{"formula": "MoO2/Mo(111) interface with a thin melt-quenched MoO2 layer on bcc Mo", "case": "layer loading 43 atoms per square nanometre, mean of 2 model structures, 155 Å² cell in plane", "xc": "r²SCAN", "remark": "a learned potential made the layer", "d_avg of Mo–Mo bonds between added and substrate atoms [angstrom]": 2.92, "mean Mo–O bond distance across the interface between added atoms and substrate [angstrom]": 2.12}